| crystal | space group | case | functional | remark | result | measured |
|---|---|---|---|---|---|---|
| polar orthorhombic (Pca21) Hf0.5Zr0.5O2 with Ga on 3.12% of the cation sites, Sc on 3.12% of the cation sites and compensating vacancies on 1.56% of the O sites | - | stress-free, one quasi-random Hf15Zr15GaScO63 cell, single domain, axis 1 the long one and 3 along the polarization as counted from fluorite | r²SCAN | not checked against measurements | piezoelectric constant d33 -1.3 pm/V; piezoelectric constant d31 -3.8 pm/V; piezoelectric constant d32 -2.2 pm/V; piezoelectric constant d15 -3.5 pm/V; piezoelectric constant d24 9.4 pm/V; piezoelectric constant d33,f of a clamped film (along c) -2.96 pm/V | - |
| reconstructed m-HfO2(001) (initially bare) with 2.8 per nm² of O→2 Br substitutions | - | recoil ejection of HfBr from the surface, single trajectory, 15.04 eV kick to the whole HfBr group along the outward normal (3 Hf-O and 1 Hf-Br surface bonds, Hf 2.47 Å below the topmost atom), 1.06 nm² cell at 0 K, fragment taken as the kicked atoms with the ligands they carried, less any lost on the way | r2SCAN molecular dynamics | may be off, as the trajectory didn't conserve energy well | force pulling the departing fragment back (at 16.01 fs) 5.49 eV/Å; force pulling the departing fragment back (at 32.74 fs) 6.94 eV/Å; force pulling the departing fragment back (at 53.48 fs) 5.14 eV/Å; force pulling the departing fragment back (at 76.13 fs) 4.54 eV/Å; force pulling the departing fragment back (at 106.55 fs) 2.82 eV/Å; force pulling the departing fragment back (at 145.48 fs) 0.26 eV/Å | - |
| α-cristobalite SiO2(101) with 4.9 single silanols per nm² | - | etch step (*O)SiF(CH3)2 + HCl(g) → *OH + SiClF(CH3)2(g) (HCl breaking the last Si-O back bond), 1.63 nm² cell | r2SCAN+rVV10 | - | zero-point correction to the activation barrier (from the adsorbed state) 0.07 eV; zero-point correction to the transition-state energy (relative to the separated reactants) 0.12 eV; zero-point correction to the adsorption energy before reaction 0.04 eV; zero-point correction to the reaction energy (from the separated reactants to the separated products) 0.09 eV | - |
| bare Cu(111) surface | - | Si atom (in C3H9Si; bonded to 3 C, and to 3 Cu of the surface) of the adsorbed product of the step SiHMe3 → SiMe3* + H*, surface concentration Γ = 1.14 nm⁻² | PBEsol ΔSCF on r2SCAN+rVV10 geometries | not checked against measurements; the product may have lower forms | core-level Si 2p3/2 binding-energy shift (relative to Si bonded to H and 3 C in gaseous SiHMe3, after adding the adsorbate-free surface's work function) -1.48 eV | - |
| Ge(SiH3)3-OH + OH⁻ Ge-O bond-cleavage step in water, on a cluster model of SiGe | - | associative pathway, 3 additional explicit waters, etchant concentration 1 mol/L | ωB97M-V/SMD//B3LYP-D4 | this method missed its lab check; the change with temperature is unreliable | Gibbs energy barrier at 80 °C (largest rise from the reactants or any minimum reached first) 39.4 kJ/mol; log10 of the Eyring rate per bond in s⁻¹ (80 °C, 1 mol/L of etchant) 7.0 | - |
| amorphous mixed oxide of indium, gallium and zinc in the atomic proportions 1:3:6 | - | O atom (neighbours Ga at 1.89 Å (which has 4 O), Zn at 2.00 Å (4 O), In at 2.15 Å (5 O), Zn at 2.16 Å (3 O); 2.4 Å from the defect) at an O vacancy (charge 0; the missing O was bonded to 1 Ga and 3 Zn; nearest metals Zn at 1.5 Å, Ga at 2.2 Å, Zn at 2.4 Å, Zn at 2.6 Å and Ga at 3.1 Å), 1 eV line broadening, absolute energy scale set by the measured peak of ZnO | LAK with a full core hole on r2SCAN geometries | such values missed their lab check; a learned potential made the glass; it may ionize in a larger cell | onset of the O K-edge absorption (where the cross-section reaches 0.25 Mb) 531.39 eV; centroid of the O K-edge absorption (over 528 to 548 eV) 538.48 eV; peak energy of the O K-edge absorption (1st of 2 peaks) 534.1 eV; peak energy of the O K-edge absorption (2nd of 2 peaks) 542.2 eV | - |
| half-monolayer O on Mo(110), (2×1) structure with O in threefold-coordinated hollow sites | - | one impact of a neutral 35 eV Ar atom, at normal incidence onto a 0 K slab, aimed 0.1 Å from the highest Mo, flight line 1.77 Å from O (height 1.1 Å above the top) and 1.78 Å from O (height 1.1 Å above the top) | r²SCAN | not checked against measurements; one trajectory, not a mean | lasting energy change (of the relaxed slab and whatever left it, at rest, over the untouched slab and the free projectile) 0.43 eV | - |
| SiH2I adsorbed on Si-terminated tetragonal WSi2(112) precovered with 6.4 Br per nm² | - | 1.24 nm² cell | rev-vdW-DF2 | this method missed its lab check on clean surfaces; the surface itself rearranges; the layer rearranges into a higher form than its reference, and a lower one may exist; the layer has a lower arrangement that the search missed | formation energy (against SiH4(g), HI(g) and H2(g)) -0.50 eV | - |
| hydroxylated (-111) face of monoclinic-phase ZrO2 bearing 4.5 bridging OH groups per square nanometer | - | F atom (bonded to S; one of 5 alike) of intact adsorbed SF6, surface concentration Γ = 0.75 nm⁻² | r2SCAN ΔSCF on r2SCAN+rVV10 geometries | not checked against measurements; less sure, as electrons probably drifted into a level that the hole pulls down | core-level F 1s binding-energy shift (relative to F bonded to S in gaseous SF6) -1.16 eV; final-state (screening) part of the F 1s shift (relative to F bonded to S in gaseous SF6) -1.50 eV | - |
| the reaction HCOOH* → HCOO* + H* on Rh(211) precovered with 1.7 hfac per nm² | - | 1.78 nm² cell, hfac: hexafluoroacetylacetonate | rev-vdW-DF2 | the layer has a lower arrangement that the search missed; the search may have missed a lower arrangement of the layer | O-H distance in the transition state (breaking bond) 1.39 Å; magnitude of the transition state's imaginary frequency (rigid slab) 949 cm-1; net Bader charge on the adsorbate in the transition state -0.23 e; zero-point correction to the forward barrier -0.23 eV | - |
| Si–N bond-breaking reaction between H3PO4 and SiF3-NHSiH3 (silicon nitride in the cluster approximation) under aqueous conditions | - | cluster-continuum, 1 added explicit waters, etchant at 1 M, addition–elimination via an adduct | LC-ωPBE-D3(BJ)/SMD//B3LYP-D4 | this method missed its lab check; the change with temperature is unreliable; ωB97M-V's Si-N barriers are far below those from measured etch rates | log10 of the Eyring rate per bond in s⁻¹ (80 °C, 1 mol/L of etchant) 4.9; log10 of the Eyring rate per bond in s⁻¹ (160 °C, 1 mol/L of etchant) 6.2 | - |
| clean Ru(10-10) surface after uptake of 1.1 N atoms/nm² | - | reaction 1/2 N2(g) → N(surface), cell area 0.92 nm² | r2SCAN+rVV10 | this method missed its lab check; r2SCAN+rVV10's magnetism here may be an artefact | mean reaction energy (from zero up to this coverage) -0.77 eV | - |
| Si | - | S_Si–N_i center, charge 0, spin 1/2, about Cs symmetry, nucleus: Si with 4 Si at 2.36 to 2.37 Å, 5.91 Å from the atom with the most spin, mean of 2 alike | PBEsol on HSE06 geometries | the cell is far too small for this state; the isotropic part lacks core polarization | isotropic ²⁹Si hyperfine coupling a -20.6 MHz; axial ²⁹Si hyperfine coupling b (A∥ = a + 2b) -0.48 MHz | - |
| CHCCHCCF2 adsorbed on Al/Cu-terminated θ-CuAl2(101) | - | - | detailed balance with unit sticking on rev-vdW-DF2 | this method missed its lab check on binding energies | log10 of the desorption rate constant in s⁻¹ (200 °C) -12.4; log10 of the desorption rate constant in s⁻¹ (300 °C) -6.7; log10 of the desorption rate constant in s⁻¹ (400 °C) -2.8 | - |
| C diffusion along the coincidence-site-lattice interface between Cu(111) and O-terminated α-quartz SiO2(0001) | - | 4:1 heterointerface supercell, azimuthal angle 0°, misfit strain of 2.8% and 2.8% accommodated in SiO2 | r²SCAN | this method missed its lab check; an idealized interface | segregation energy from its most stable site in bulk Cu (negative if bound) -0.64 eV | - |
| W(110) with one top-layer W atom replaced by Zr | - | - | rev-vdW-DF2 | this method missed its lab check on pure metals | substitution energy (Zr taken from solid Zr, W returned to solid W) -1.24 eV; segregation energy (from the like site 4.4 Å deep, negative if this site is favored) -1.16 eV | - |
| gas-phase dissociation ScH(iPr)2 → Sc(iPr)2 + H | - | - | r2SCAN-D4//ωB97X-D3(BJ) | not checked against measurements | bond dissociation energy at 0 K 3.20 eV | - |
| aluminum nitride AlN | - | S_N–Ti_Al center, most stable configuration of each charge state | r²SCAN | the pair may not be bound; not checked against measurements | relaxation volume (charge +2, Fermi level at the valence band top) 15.1 Å³; relaxation volume (charge +2, Fermi level at the conduction band bottom) 28.6 Å³; slope of the formation energy with tensile biaxial strain in the (001) plane (charge +2, Fermi level at the valence band top) -194 meV/%; slope of the formation energy with tensile strain under uniaxial stress along [100] (charge +2, Fermi level at the valence band top) -69 meV/% | - |
| hydroxyl-covered (0001) face of alpha-Al2O3 bearing 15.3 bridged OH groups per square nanometre | - | C atom (in a molecule with no bond to the surface; bonded to 3 C and Ru; one of 3 alike) of intact adsorbed (2,4-dimethylpentadienyl)(ethylcyclopentadienyl)ruthenium, surface concentration Γ = 0.73 nm⁻² | PBEsol ΔSCF on r2SCAN+rVV10 geometries | not checked against measurements | core-level C 1s binding-energy shift (relative to C bonded to 3 C and Ru in gaseous Ru(EtCp)(dmpd), a mean over 3 such atoms) -0.82 eV | - |
| zincblende ZnS | - | Sc_Zn center | r2SCAN with HSE06 band edges + a polaron self-interaction correction | less sure for a partly filled d or f shell; the host's gap may be too narrow; this method missed its lab check | transition level above valence band (+1/0) 2.63 eV; transition level below conduction band (+1/0) 0.74 eV | ZnS (phase not stated): defect level below the conduction band = 0.35 eV (for Sc, donor, on Zn site), defect level below the conduction band = 0.35 eV (for Sc, donor, Zn site) |
| inward diffusion of B at the Si-terminated NiSi2(111) surface | - | 2.0 B atoms/nm², from its most stable site on the surface to that up to 2.58 Å deep | RPBE on rescaled rev-vdW-DF2 geometries | not checked against measurements; a lower route may have been missed; the saddle leads to a state with a displaced host atom | overall barrier (without zero-point energy) 0.72 eV | - |
| silylation channel of the gas-phase NiCl2 + Si2Cl6 reaction leading to Ni(SiCl3)Cl + SiCl4 | - | - | ωB97M-V//ωB97X-D3(BJ) | not checked against measurements | activation enthalpy at 298 K (from separated reactants, triplet path) 70.4 kJ/mol | - |
| amorphous mixed oxide of indium, gallium and zinc in the atomic proportions 1:3:2 | - | Ga atom (neighbours O at 1.89, 1.90, 1.92, 2.04 and 2.08 Å; nearest metal Ga at 2.88 Å; 5.21 Å from the defect) at an O vacancy holding one H (charge 0; as H on metal; the missing O was bonded to 1 In and 2 Ga; nearest metals Ga at 1.7 Å, In at 2.2 Å, Ga at 2.8 Å, Ga at 2.8 Å and Ga at 3.3 Å) | HSE06 on r2SCAN geometries | a learned potential made the glass; this form is never the stable one in HSE06 | net s spin on the atom (in its PAW sphere) 0.004 electrons; net p spin on the atom (in its PAW sphere) 0.007 electrons; net d spin on the atom (in its PAW sphere) 0.006 electrons | - |
| SiH3Cl* → SiH2Cl* + H* on the Si-terminated CoSi2(111) surface with 1.3 iPr-amd/nm² preadsorbed | - | 1.49 nm² cell, iPr-amd: N,N'-diisopropylacetamidinate | optB88-vdW//rev-vdW-DF2 | the same calculation in rev-vdW-DF2 missed its lab check on clean surfaces' barriers; the clean surface's cell may differ in width; DFT didn't follow the whole path; the clean surface's value is doubtful; it binds differently on the clean surface | energy of the transition state less that on the clean surface, both relative to the gas 0.23 eV | - |
| Co-Al compound CoAl | Pm-3m, no. 221 | atomic site-swapping disorder, degree of long-range order 0.75 on a scale from 0 (random) to 1 (ordered), ferromagnetic initial guess | LDA on PBEsol geometries | from only two cells | mean size of an atom's magnetic moment 0.18 μB; largest size of an atom's magnetic moment 1.62 μB | - |
| polar Pca2₁ phase of ZrO2 with 6.25 cat.% In and compensating vacancies on 1.56% of O sites | - | 0% biaxially strained (001) film, disorder represented by a single Zr30In2O63 SQS, concerted polarization flip along the tetragonal pathway | r²SCAN | not checked against measurements | switching barrier 31.8 meV per formula unit; energy of the reversed state relative to the start, with the dopants left in place 1.0 meV per formula unit; spontaneous polarization (half the charge switched along c) 47.7 μC/cm² | - |
| monoclinic Ga2O3 | - | Be_Ga–Ti_Ga center, net charge 0, Ga site (CN = 4) + Ga site (CN = 6), symmetry C1 | RPBE at r2SCAN's lattice | - | mean distance from Be to 2 O neighbours (for the defect's Be) 1.625 Å | - |
| GaN | P63mc | recoiling Ga atom, wurtzite structure, bonded to 4 N, 192-atom cell at 0 K, kicked along [-0.52 1 -0.48 0.13], 41° from pointing at a bonded neighbour, on a line that passes 0.5 Å from the Ga atom 3.2 Å ahead, one trajectory after a recoil of 46.9 eV | r²SCAN | not checked against measurements | energy stored in the relaxed damage 15.82 eV | - |
| an O vacancy with 2 Y in place of 2 Hf beside it near the interface of monoclinic HfO2(001) on amorphous SiO2 | - | 0.2 Å into the monoclinic HfO2 from interface 1 | TASK | one site in one model; one charge is only metastable; the defect moves or rebonds away from this site; the same calculation in HSE06 missed its lab check | transition level above valence band of monoclinic HfO2 (+1/0) -0.84 eV; transition level above valence band of monoclinic HfO2 (0/-1) 6.87 eV | - |
| amorphous In2O3 | - | In atom (with a share of the trapped electrons; neighbours O at 2.15, 2.24, 2.24 and 2.34 Å; nearest metal In at 3.10 Å; 3.28 Å from the defect) at interstitial H (charge -1; as a hydroxyl; nearest metals In at 2.5 Å, In at 2.6 Å, In at 2.6 Å, In at 2.7 Å and In at 3.0 Å) | LAK ΔSCF on r2SCAN geometries | not checked against measurements; a learned potential made the glass; it may ionize in a larger cell; metals trap two of the electrons, and in HSE06 such forms are almost never as stable as charge +1; includes a lasting rearrangement of the glass; without the cell's charged background, about 0.2 eV higher per unit of positive charge | core-level In 3d binding-energy shift (relative to its element's mean in the defect-free film) -0.60 eV | - |
| reaction Zr(MeCp)2* → Zr(MeCp)* + (MeCp)* on Al-terminated D023-ZrAl3(110) | - | - | rev-vdW-DF2 | - | Zr-C distance in the transition state (breaking bond) 3.26 Å; magnitude of the transition state's imaginary frequency (rigid slab) 35 cm-1; net Bader charge on the adsorbate in the transition state -0.23 e; zero-point correction to the forward barrier 0.00 eV | - |
| orthorhombic Hf0.5Zr0.5O2(100) on amorphous SiO2 | - | Zr atom (bonded to 2 F at 2.04 to 2.15 Å and 5 O at 2.04 to 2.16 Å; bonded to the added F; 1.6 Å into the orthorhombic Hf0.5Zr0.5O2 from the interface) at an O vacancy with added 2 F (charge 0; 0.7 Å into the orthorhombic Hf0.5Zr0.5O2 from the interface) in a stack | HSE06 ΔSCF | atoms' shifts narrowly missed their lab check; one small model of the interface; the alloy is an ordered stand-in | core-level Zr 3d binding-energy shift (relative to the same atom without the defect) 0.64 eV | - |